Formula, Functional, Remark, log10 of the rate constant for desorption in s⁻¹ at 200 °C, log10 of the rate constant for desorption in s⁻¹ at 300 °C, log10 of the rate constant for desorption in s⁻¹ at 400 °C
MoO₂F_ads on molybdenum (111), detailed balance with unit sticking on optB88-vdW//rev-vdW-DF2, the same calculation in rev-vdW-DF2 missed its lab check on binding energies, -50.0, -37.9, -29.5